Within r2SCAN+rVV10, Cu2Ga2Te3Se [C2] (T = 600 K) is found to have a κ_lat (a axis) of 4.5 W/m·K, a κph ∥ b of 4.2 W/m·K and a κph ∥ c of 4.3 W/m·K.
TlInS2-III [P63/mmc] was studied in r2SCAN + SOC (remark: The undoped crystal's own electrons and holes change the coefficient by 10 μV/K or more up to 10¹⁸ per cm³ at 600 K and up to 10¹⁹ at 900 K, and the second set's often at heavier doping and lower temperature too. Those values hang on the gap, and on giving electrons and holes the same relaxation time. r2SCAN usually makes a gap too narrow. HSE06 gives these bands a gap of 0.82 eV), where its intrinsic Seebeck coefficient at 300 K with DOS scattering equals -480 μV/K, its intrinsic Seebeck coefficient at 600 K with DOS scattering equals -256 μV/K and its intrinsic Seebeck coefficient at 900 K with DOS scattering equals -186 μV/K.
Within r2SCAN and r2SCAN+rVV10, Ba4OBr6 [P63mc] is found to have a largest linear electro-optic coefficient of 0.65 pm/V, a maximum electro-optic figure of merit n³r of 3.93 pm/V and a largest electro-optic n³r normalised to the permittivity along the field of 0.49 pm/V.
KAuSe2 [P4/mbm] was studied in r2SCAN+rVV10, where its NN Au–Se separation equals 2.49 Å and its NN K–Se separation equals 3.43 Å.
Within r2SCAN+rVV10 and r2SCAN, C2H3InO5 [I-42d] is found to have a second-order elastic constant C11 of 65.0 GPa, a second-order elastic constant C12 of 17.0 GPa, a second-order elastic constant C13 of 30.7 GPa, a second-order elastic constant C33 of 73.9 GPa, a second-order elastic constant C44 of 14.2 GPa and a second-order elastic constant C66 of 1.6 GPa.
Ta3B4 [Immm] was studied in DFT-r2SCAN, where its rms displacement u_rms of Ta along [100] at T = 298 K equals 0.042 Å, its root mean square displacement (RMSD) of Ta along the crystallographic b axis at 298 K equals 0.044 Å, its rms vibrational amplitude of tantalum in the c direction at 298 K equals 0.042 Å, its rms displacement u_rms of B along [100] at T = 298 K equals 0.058 Å, its root mean square displacement (RMSD) of B along the crystallographic b axis at 298 K equals 0.060 Å and its rms vibrational amplitude of boron in the c direction at 298 K equals 0.060 Å.
SrNiF5 [C2/c] was studied in DFT-HSE06, where its electronic part of the relative permittivity (εel) equals 2.33, its refractive index (RI) equals 1.53, its birefringence Δn equals 0.037, its below-bandgap Fresnel reflectance equals 0.044 and its αel equals 7.80 Å³ per formula unit.
K3Gd(PO4)2 [P21/m] was studied in DFT-HSE06, where its electronic part of the relative permittivity (εel) equals 2.65, its refractive index (RI) equals 1.63, its birefringence Δn equals 0.042, its below-bandgap Fresnel reflectance equals 0.057 and its αel equals 16.7 Å³ per formula unit.
Cu2O3 [R-3c] (T = 600 K) was studied in DFT-r2SCAN, where its κ_lat (a axis) equals 12 W/m·K, its κph ∥ b equals 12 W/m·K and its κph ∥ c equals 13 W/m·K.
BaS4O13 [C2/c] was studied in DFT-r2SCAN, where its electronic part of the relative permittivity (εel) equals 2.43, its ε_ionic equals 3.95, its refractive index (RI) equals 1.56, its birefringence Δn equals 0.045, its below-bandgap Fresnel reflectance equals 0.048 and its αel equals 20.3 Å³ per formula unit.
Within DFT-r2SCAN, the Sb 3d core level of Ti2SbP [P63/mmc] (reference: antimony, in space group 166) is found to have a BE relative to EF of 527.33 eV, a core-electron binding energy shift (ΔCEBE) of -0.87 eV, a core-level shift in the initial-state approximation of -0.96 eV and a screening contribution to the core-level shift of 0.09 eV.
Within DFT-r2SCAN, hexagonal La2O2S [P-3m1] is found to have an ωLO,max of 521 cm-1.